Compound  Case  Method  Result
transition state of the gas-phase protolysis Ti(CH3CH(CH3)O)4 + HCOOH → Ti(CH3CH(CH3)O)3(HCOO) + CH3CH(CH3)OH  on the S = 0 spin surface  ωB97X-D3(BJ)  H-O distance (forming bond) 1.26 Å; H-O Mayer bond order (forming bond) 0.39
the reactant complex of the gas-phase reaction MoCp2 + Si(OOH)(OSiH3)3 → MoH(OOSi(OSiH3)3)Cp2  triplet; second reactant: a molecular model of a hydroperoxide; surface modeled: silica  ωB97X-D3(BJ)  H-O distance (bond that the reaction breaks) 0.99 Å; H-O Mayer bond order (bond that the reaction breaks) 0.89; Mo-H distance (bond that the reaction forms) 2.57 Å; Mo-H Mayer bond order (bond that the reaction forms) 0.07; Mo-O distance (bond that the reaction forms) 3.53 Å; Mo-O Mayer bond order (bond that the reaction forms) 0.00